{"formula": "MgBeF4", "sg": "I-4", "xc": "DD-r²SCANH", "difference between the lowest direct and fundamental band gaps (E_dir − Eg) in DD-r2SCANH [eV]": 0.00}
{"formula": "LiRbSi2O5", "sg": "Pca21, #29", "xc": "DD-r²SCANH with spin-orbit coupling", "difference between the lowest direct and fundamental band gaps (E_dir − Eg) in DD-r2SCANH [eV]": 0.00}